DFT results

interstitial H in amorphous InGaZnO4, mean over samples by HSE06 (relaxed in HSE06) + transition-state theory with r2SCAN prefactors (remark: a learned potential made the glass; the activation energy is too high, to judge by measurements) → log10 of the defect's diffusivity in cm²/s (at 100 °C, Fermi level at the conduction band minimum, with trapping at charge -1) -19.0, log10 of the defect's diffusivity in cm²/s (at 200 °C, Fermi level at the conduction band minimum, with trapping at charge -1) -15.2, log10 of the defect's diffusivity in cm²/s (at 300 °C, Fermi level at the conduction band minimum, with trapping at charge -1) -12.8, log10 of the defect's diffusivity in cm²/s (at 400 °C, Fermi level at the conduction band minimum, with trapping at charge -1) -11.1